Calculated properties

At the G0W0@ωB97X-D3(BJ)//ωB97X-D3(BJ) level, gaseous CH3Cl (name: chloromethane) shows a binding energy of occupied level 1 (counted from the highest, with levels of like energy grouped) of 11.4 eV, a binding energy of occupied level 2 (counted from the highest, with levels of like energy grouped) of 14.5 eV and a binding energy of occupied level 3 (counted from the highest, with levels of like energy grouped) of 15.9 eV.
According to HSE06 ΔSCF, a Hf atom (bonded to 6 O at 2.00 to 2.20 Å; 3.0 Å from the defect's centre; 0.5 Å into the amorphous HfO2 from the interface) at an O vacancy with added N (charge +5; 0.4 Å into the amorphous In2O3 from the interface) in a stack of amorphous HfO2 on amorphous In2O3 (remark: atoms' shifts narrowly missed their lab check; one small model of the interface; includes a wider rearrangement of the stack; an unsure alignment; atoms move off their sites; the passivant doesn't stay bonded at the defect; a lower structure may be missing; the frozen core made Hf's shifts 21% too large in test molecules) has a core-level Hf 4f binding-energy shift (relative to the same atom without the defect) of 0.20 eV.
According to harmonic transition-state theory on optB88-vdW//rev-vdW-DF2, the surface reaction CH₃C(CH)NH₂_ads → CH₃C(C)NH₂_ads + H_ads on CoSi₂(110), Co/Si termination (remark: the same calculation in rev-vdW-DF2 missed its lab check on barriers) has a log10 of the forward rate constant in s⁻¹ (200 °C) of 2.9, a log10 of the forward rate constant in s⁻¹ (300 °C) of 5.1, a log10 of the forward rate constant in s⁻¹ (400 °C) of 6.6 and a log10 of the backward rate constant in s⁻¹ (300 °C, per site at unit coverages) of 6.0.
At the ωB97X-D3(BJ) level, gas-phase ligand exchange between MoO₂F₂ and SiCl₄ to form MoO₂ClF and SiCl₃F shows a Mo-F distance (reacting bond in the first reactant) of 1.84 Å, a Mo-F Mayer bond order (reacting bond in the first reactant) of 0.82, a Hirshfeld charge on the Mo in the first reactant of 1.10 e, a Si-Cl distance (reacting bond in the second reactant) of 2.02 Å, a Si-Cl Mayer bond order (reacting bond in the second reactant) of 1.25 and a Hirshfeld charge on the Si in the second reactant of 0.34 e.
According to DFT (r2SCAN), C on O's site with added H near the interface of amorphous SiO2 on β-Ga2O3(-201) (3.2 Å into the β-Ga2O3 from interface 1) (remark: one site in one model; the passivant doesn't stay bonded at the defect; its depth differs with its charge; this method missed its lab check) has a O-H bond length (charge state +7) of 0.967 Å, a harmonic O-H stretch wavenumber (charge state +7) of 3701 cm-1, an anharmonic O-H stretch wavenumber (charge state +7) of 3512 cm-1, a harmonic O-D stretch wavenumber (charge state +7) of 2695 cm-1 and an anharmonic O-D stretch wavenumber (charge state +7) of 2594 cm-1.
According to HSE06-D3(BJ)//r2SCAN+rVV10, the reaction N-H* + HfCl4 → N-HfCl3* + HCl (first ligand exchange) on Si(100)-(2×1), with one NH2 and one H on each dimer, and every NH2 on the same side of the row (1.18 nm² cell) (remark: r2SCAN+rVV10 missed its lab check on barriers; a higher saddle may lie on the way; the path ends above the lowest product, and the step's own rise may be far lower) has an overall barrier (largest rise from any state to a later one, desorption included) of 2.27 eV.
At the PBE0-D3(BJ)//ωB97X-D3(BJ) level, the gas-phase protonolysis MoOCl₃ + (CH₃)₂NNH₂ → MoO(CH₃N(CH₃)NH)Cl₂ + HCl (remark: the same calculation in ωB97M-V missed its lab check on activation energies) shows an activation enthalpy at 298 K (from separated reactants, doublet path) of -33.6 kJ/mol.
According to binary-encounter-Bethe (BEB) theory on G0W0 levels//ωB97X-D3(BJ), gaseous Mo(dmae) (name: (2-dimethylaminoethoxo)molybdenum) (remark: not checked against measurements) has an electron-impact ionization rate coefficient (Maxwellian electrons, kT = 2 eV) of 2.5e-15 m³/s, an electron-impact ionization rate coefficient (Maxwellian electrons, kT = 3 eV) of 1.1e-14 m³/s, an electron-impact ionization rate coefficient (Maxwellian electrons, kT = 5 eV) of 4.8e-14 m³/s and an electron-impact ionization rate coefficient (Maxwellian electrons, kT = 10 eV) of 1.9e-13 m³/s.
According to DD-PBE0 on HSE06 geometries, the complex formed by a Li dopant on a Ga site and a Mn dopant on a Ga site (Li_Ga–Mn_Ga) in gallium mononitride (charge +1, spin 1/2, about Cs symmetry, nucleus: Ga with 4 N at 1.92 to 2.00 Å, 3.17 Å from the atom with the most spin, mean of 2 alike) (remark: the ground state is unsure; may not be the lowest state of this charge; may be spin-contaminated; the isotropic part lacks core polarization) has an isotropic ⁶⁹Ga hyperfine coupling a of 61.0 MHz and an axial ⁶⁹Ga hyperfine coupling b (A∥ = a + 2b) of 4.83 MHz.
According to harmonic transition-state theory on rev-vdW-DF2, the dissociation of adsorbed SiH₃Br into adsorbed SiH₂Br and adsorbed H on the Si-terminated (021) surface of ZrSi₂ (c < a < b setting) (remark: this method missed its lab check on barriers) has a log10 of the forward rate constant in s⁻¹ (200 °C) of 10.8, a log10 of the forward rate constant in s⁻¹ (300 °C) of 11.1, a log10 of the forward rate constant in s⁻¹ (400 °C) of 11.3, a log10 of the backward rate constant in s⁻¹ (300 °C, per site at unit coverages) of 0.7 and a log10 of the reaction probability per collision from the gas (300 °C) of -0.7.
According to hybrid DFT (HSE06), C on O's site with added F near the interface of amorphous SiO2 on amorphous InGaZnO4 (model 2) (3.7 Å into the amorphous InGaZnO4 from interface 1) (remark: one site in one model; includes a wider rearrangement of the stack; an unsure charge correction; not checked against measurements) has a binding energy (positive if bound) relative to a free F atom (charge +4 before and after) of 4.36 eV, a binding energy (positive if bound) relative to a free F atom (Fermi level at the VBM of amorphous InGaZnO4) of 2.44 eV, a binding energy (positive if bound) relative to a free F atom (Fermi level at mid-gap of amorphous InGaZnO4) of 3.75 eV and a binding energy (positive if bound) relative to a free F atom (Fermi level at the CBM of amorphous InGaZnO4) of 5.06 eV.
At the r2SCAN with a full core hole level, an O atom (neighbours Ga at 1.95 Å (which has 5 O), Zn at 1.99 Å (4 O), In at 2.13 Å (6 O); 3.48 Å from the defect) at an O vacancy (charge 0; the missing O was bonded to 1 In and 2 Ga; nearest metals In at 1.4 Å, Ga at 2.0 Å, Ga at 2.5 Å, Zn at 3.5 Å and Ga at 3.5 Å) in amorphous In-Ga-Zn-O (In:Ga:Zn = 2:3:1) (remark: such values missed their lab check; a learned potential made the glass) shows a shift of the onset of the O K-edge absorption (relative to the same atom without the defect) of -0.24 eV and a shift of the centroid of the O K-edge absorption (relative to the same atom without the defect) of 0.10 eV.
At the hybrid DFT (HSE06) level, a Ge dopant on an Y site (Ge_Y) in C-type yttrium(III) oxide (on the Y site with 6 O neighbours at a mean 2.28 Å, net spin 1 μB at charge 0 and 0 μB at charge -1) (remark: one charge is never the lowest (negative U); other motions may carry the capture; one vibration describes it poorly; the host also self-traps holes; such barriers missed their lab check, and real ones can be far lower) shows a Marcus capture barrier (hole capture at charge -1) of 0.40 eV.
According to HSE06-D3(BJ)//r2SCAN+rVV10, the ligand transfer F* + AlCl(CH3)2 → Cl* + AlF(CH3)2, which hands Cl to a top Li atom (originally bonded to 5 F) on LiF(100) (1.18 nm² cell) (remark: r2SCAN+rVV10 missed its lab check on barriers; no saddle was found) has an activation barrier (from the adsorbed state) of 1.60 eV.
According to r2SCAN+rVV10, a ferroelectric o-phase (Pca21) HfO₂ (001) layer between two grounded Ti-terminated TiN (111) contacts (8 cation planes thick, rock-salt TiN strained to fit the film, abrupt single-domain model, polarization counted from cubic fluorite, with 1/2 O removed and 1/2 N added for each outermost cation at its top interface, polarized away from the top interface, planes counted from the interface that the polarization points away from) (remark: not checked against measurements) has a mean cation Bader charge in cation plane 7 of 2.64 e and a mean cation Bader charge in cation plane 8 of 1.91 e.
At the r2SCAN+rVV10 level, the band of the Hf-O stretch of OH bonded to Hf (mixed with the bend of OH bonded to Hf; the lower in wavenumber of 2 such; 2 modes per cell) at the reacting site before the step Hf-O-H* + HfCl4 → Hf-O-HfCl3* + HCl (earlier: HfCl4 binds at O-H and loses Cl as HCl, then H2O replaces the grafted group's Cl with OH, releasing HCl (three times)) on α-cristobalite SiO2(101) with 4.9 single silanols per nm² (1.6 nm² cell) (remark: such values missed their lab check in r2SCAN+rVV10) shows a harmonic wavenumber of the band's lowest mode of 536 cm-1, a harmonic wavenumber of the band's highest mode of 551 cm-1, a harmonic wavenumber (as seen by a field normal to the surface) of 538 cm-1 and a harmonic wavenumber (as seen by a field parallel to the surface) of 546 cm-1.
According to r2SCAN ΔSCF, the complex formed by an Al dopant on a La site and a H interstitial (Al_La–Hᵢ) in A-lanthanum(III) oxide (charge -1, atom: Al with 4 O at 1.78 to 1.82 Å, part of the defect) (remark: such values missed their lab check, which had only other elements) has a core-level Al 2p binding-energy shift (relative to Al on La's site at charge 0) of -0.10 eV, an initial-state part of the Al 2p shift (relative to Al on La's site at charge 0) of -0.10 eV and a final-state (screening) part of the Al 2p shift (relative to Al on La's site at charge 0) of 0.00 eV.
At the PBEsol on r2SCAN geometries level, interstitially incorporated Na in amorphous ZrB₂ (relaxed from the largest voids, mean over sites) (remark: the same calculation in r2SCAN missed its lab check; a learned potential made the glass; single hops understate the barrier to diffusion) shows a barrier of the easiest single hop of 2.81 eV and a solution energy at the easiest hop's saddle (against bulk Na) of 5.06 eV.
At the rev-vdW-DF2//r2SCAN+rVV10 level, the ligand transfer Cl* + Zn(CH3)2 → CH3* + ZnCl(CH3), which hands CH3 to a top Hf atom (originally bonded to 4 O and 3 Cl) on chlorinated monoclinic HfO₂(-111) surface at a Cl coverage of 9.2 nm⁻² (1.31 nm² cell) (remark: not checked against measurements; a far lower form of the product probably exists; includes the strain of a crowded layer; the product has a lower form) shows a reaction energy (from the separated reactants to the separated products) of 1.33 eV and a desorption energy of the gaseous product of 0.71 eV.
According to r2SCAN ΔSCF on r2SCAN+rVV10 geometries, an O atom (in Cl3MoO; bonded to Mo) of the adsorbed product of the step MoOCl4 → MoOCl3* + Cl* on clean Pt(111) (coverage 0.94 per nm²) (remark: its lab check passed, but had no case like this; the program warned about the relaxation's electronic state; the product may have lower forms) has a core-level O 1s binding energy (from the Fermi level, calibrated to one measured line) of 530.14 eV.
According to ωB97M-V//ωB97X-D3(BJ), the gas-phase ion-pair formation e⁻ + MnCp(CO)2(NH3) → MnCp(CO)2⁻ + NH3⁺ + e⁻ (remark: not checked against measurements; the double hybrid and the other functionals disagree) has a thermochemical threshold energy at 0 K of 9.91 eV.
At the G0W0@ωB97X-D3(BJ)//ωB97X-D3(BJ) level, gaseous HfCp(NMe2) (name: (cyclopentadienyl)(dimethylamido)hafnium) (remark: not checked against measurements; spin-contaminated) shows a binding energy of occupied level 1 (counted from the highest, with levels of like energy grouped) of 5.9 eV, a binding energy of occupied level 2 (counted from the highest, with levels of like energy grouped) of 8.1 eV, a binding energy of occupied level 3 (counted from the highest, with levels of like energy grouped) of 9.2 eV, a binding energy of occupied level 4 (counted from the highest, with levels of like energy grouped) of 10.9 eV, a binding energy of occupied level 5 (counted from the highest, with levels of like energy grouped) of 12.8 eV and a binding energy of occupied level 6 (counted from the highest, with levels of like energy grouped) of 13.2 eV.
At the DD-r2SCAN level, an Al dopant on a C site (Al_C) in 4H-carborundum (on the quasi-cubic site of C, net spin 0 μB at charge +5 and 1 μB at charge +4) (remark: it has rearranged away from the named sites; an unsure charge correction) shows a transition level above valence band (+5/+4) of 0.12 eV and a transition level below conduction band (+5/+4) of 3.38 eV.
At the PBE0-D3(BJ)/SMD//B3LYP-D4 with no outer waters level, the aqueous conversion of [Fe(C2H5O7P2)(H2O)4]⁻ (octahedral, quintet, ligand bound by 2 phosphoryl O, protonated at alcohol O and phosphoryl O) to [Fe(C2H5O7P2)(H2O)5]⁻ (octahedral, quintet, ligand bound by 1 phosphoryl O, protonated at alcohol O and phosphoryl O) (balanced by liquid water; ligand, in any protonation state: 1-hydroxyethane-1,1-diphosphonate) (remark: not checked against measurements) shows a standard Gibbs energy change at 25 °C of 10.2 kJ/mol.
At the RPBE level, a single Hf adatom on Ir(111) (remark: the same calculation in r2SCAN+rVV10 missed its lab check on barriers) shows a hopping diffusion barrier in the easiest direction of 0.429 eV.
According to hybrid DFT (HSE06), a Co dopant on a Ge site (Co_Ge) in rutile germanium oxide (P4₂/mnm) (net spin 0 μB at charge -1 and 1 μB at charge -2, in a metastable form at charge -2) (remark: a lower electronic state was found; such energies were too low in their lab check) has a vertical photoionization energy (electron release from charge -2) of 1.10 eV and a vertical emission energy if radiative (hole capture at charge -2) of 2.67 eV.
At the rev-vdW-DF2 level, the reaction RhCp(CO)2* → Rh(CO)2* + (Cp)* on Rh(211) precovered with 7.9 O per nm² (1.78 nm² cell) (remark: this method missed its lab check on clean surfaces' barriers; the layer rearranges into a higher form than its reference, and a lower one may exist) shows an energy of the transition state relative to the gas-phase reactant of -1.53 eV.
At the RPBE//rev-vdW-DF2 level, the elementary step SiH₄* → SiH₃* + H* on F-covered Ru(0001) with 11.8 preadsorbed F atoms per nm² (1.02 nm² cell) (remark: an adsorbed state may be short-lived; the barrier may be too high, as the path starts above the reactants' lowest state; the layer rearranges into a higher form than its reference, and a lower one may exist; a lower path, on which other bonds change too, may exist; the barrier may be too low, as DFT didn't follow the whole path) shows a reverse activation barrier from the separately adsorbed products of 1.38 eV.
At the DFT (r2SCAN) level, an O atom (bonded to 4 Zn; 2.88 Å from the defect) at an O vacancy holding two H (charge +2; as one H on metal and a hydroxyl; the missing O was bonded to 4 Zn; nearest metals Zn at 1.7 Å, Zn at 2.0 Å, Zn at 2.2 Å, Zn at 2.6 Å and In at 3.1 Å) in amorphous In-Zn oxide (In:Zn = 1:5) (remark: not checked against measurements; a learned potential made the glass; includes a lasting rearrangement of the glass; without the cell's charged background, about 0.2 eV higher per unit of positive charge; with the core hole its sign may differ) shows an initial-state O 1s binding-energy shift (relative to its element's mean in the defect-free film) of 0.24 eV and an initial-state O 1s binding-energy shift (relative to the same atom without the defect) of -0.04 eV.
At the HISS level, a Ge vacancy near the interface of SiO2 on Ge(001) (2.0 Å into the Ge from interface 1, at a site bonded to 4 Ge) (remark: one site in one model; shallow levels aren't counted) shows a stable charge with the Fermi level at the VBM of Ge of 0.00 e and a stable charge with the Fermi level at the CBM of Ge of -2 e.
At the RPBE//rev-vdW-DF2 level, the reaction AlI3* → AlI2* + I* on Al-terminated θ-CuAl2(001) precovered with 3.8 (Cp) per nm² (1.83 nm² cell) (remark: the surface itself rearranges; the search may have missed a lower arrangement of the layer; no saddle, and the path may rise further) shows an energy of the proposed path's top above the adsorbed reactant of 2.26 eV.
At the r2SCAN with half a core hole level, an O atom (neighbours Ga at 1.89 Å (which has 4 O), Ga at 1.92 Å (4 O), Zn at 2.07 Å (4 O), Zn at 2.25 Å (4 O)) in amorphous Ga-Zn oxide (Ga:Zn = 1:2) (defect-free, quenched sample 2, 1 eV broadening, energy scale calibrated to ZnO's measured peak) (remark: not checked against measurements; a learned potential made the glass) shows a peak cross-section of the O K-edge absorption (1st of 2 peaks) of 1.35 Mb and a peak cross-section of the O K-edge absorption (2nd of 2 peaks) of 0.49 Mb.